DFT results

Calculations on La<sub>5</sub>CoSi<sub>2</sub> in Fmmm with DFT-r2SCAN yield a volumetric mass density of 6.07 g cm⁻³, a cohesion energy of 4.63 eV/atom and a N(E<sub>F</sub>) of 0.86 per eV per atom.

With DFT-r2SCAN, we obtain for Li<sub>3</sub>Ni<sub>9</sub>BC<sub>2</sub> in P-62m a volumetric mass density of 6.50 g cm⁻³, a cohesion energy of 4.62 eV/atom and a N(E<sub>F</sub>) of 0.29 per eV per atom.

Calculations on double perovskite La<sub>2</sub>MgZrO<sub>6</sub> with DFT-r2SCAN yield a volumetric mass density of 6.13 g cm⁻³, a ΔE vs. competing phases of 4 meV/atom and a cohesion energy of 6.83 eV/atom.

With DFT-r2SCAN, we obtain for ZrMn<sub>4</sub>Al<sub>8</sub> in I4/mmm a volumetric mass density of 4.51 g cm⁻³, a ΔE vs. competing phases of 33 meV/atom, a cohesion energy of 3.99 eV/atom and a N(E<sub>F</sub>) of 0.48 per eV per atom.

Calculations on K3AlF6 in Fm-3m with DFT-r2SCAN yield a volumetric mass density of 2.75 g cm⁻³, a ΔE vs. competing phases of 18 meV/atom and a cohesion energy of 4.56 eV/atom.

With r²SCAN+rVV10, we obtain for CoNiSn in P6<sub>3</sub>/mmc a volumetric mass density of 9.63 g cm⁻³, a cohesion energy of 4.35 eV/atom and a N(E<sub>F</sub>) of 0.64 per eV per atom.

Calculations on Sc2RhAuSb2 in I-42d with DFT-PBE yield a volumetric mass density of 7.96 g cm⁻³, a ΔE vs. competing phases of -111 meV/atom and a cohesion energy of 4.65 eV/atom.

With r²SCAN+rVV10, we obtain for TaSCl<sub>3</sub> in C2/m a volumetric mass density of 4.34 g cm⁻³, a ΔE vs. competing phases of 49 meV/atom and a cohesion energy of 4.51 eV/atom.

Calculations on BaMgPt in Pnma with DFT-r2SCAN yield a volumetric mass density of 7.37 g cm⁻³, a cohesion energy of 3.86 eV/atom and a N(E<sub>F</sub>) of 0.35 per eV per atom.

Calculations on Na<sub>3</sub>H(OH)<sub>2</sub> in Cccm with DFT-PBE yield a volumetric mass density of 1.57 g cm⁻³, a ΔE vs. competing phases of 15 meV/atom and a cohesion energy of 3.06 eV/atom.

With DFT-r2SCAN, we obtain for LaMnRhGe<sub>2</sub> in I-4m2 a volumetric mass density of 7.75 g cm⁻³, a ΔE vs. competing phases of -3 meV/atom, a cohesion energy of 4.88 eV/atom and a N(E<sub>F</sub>) of 0.43 per eV per atom.

With DFT-PBE, we obtain for LiRuIn2 in Fm-3m a volumetric mass density of 8.08 g cm⁻³, a ΔE vs. competing phases of 55 meV/atom, a cohesion energy of 3.39 eV/atom and a N(E<sub>F</sub>) of 0.52 per eV per atom.